First-principles data

According to DFT-PBEsol, an yttrium adatom on ruthenium (10-10) has a distance to the nearest Ru atom (at the easiest hop's saddle) of 2.76 Å, a height above the clean surface's outermost atom (at the easiest hop's saddle) of 1.76 Å, a Bader charge (at the easiest hop's saddle) of 1.35 e and a magnitude of its Hirshfeld spin moment (at the easiest hop's saddle) of 0.00 μB.

At the rev-vdW-DF2 level, a single Cr adatom on bare RuAl(110) shows a distance to the nearest Ru atom (at the easiest hop's saddle) of 2.34 Å, a height above the clean surface's outermost atom (at the easiest hop's saddle) of 2.00 Å, a Bader charge (at the easiest hop's saddle) of 0.33 e and a magnitude of its Hirshfeld spin moment (at the easiest hop's saddle) of 4.03 μB.